Computed values

r²SCAN gives an As dangling bond (backed by two Ga) with added F near the interface of Al2O3 on As-terminated GaAs(001) (0.7 Å below the upper Al2O3/As-terminated GaAs(001) interface (interface 1), in the GaAs) (remark: one site in one model; the site was built around H, so may be tight; a lower structure may be missing; the passivant doesn't stay bonded at the defect; the defect moves or rebonds away from this site; not checked against measurements) an energy gained by binding F, relative to interstitial F 8.9 Å into GaAs, for EF at the GaAs valence-band edge of 2.58 eV, a binding energy (positive if bound) relative to interstitial F 8.9 Å into the GaAs, Fermi level at mid-gap of GaAs of 2.58 eV and a binding energy of F (positive for bound) referenced to the F interstitial 8.9 Å deep in GaAs, EF at the conduction-band minimum of GaAs of 2.08 eV.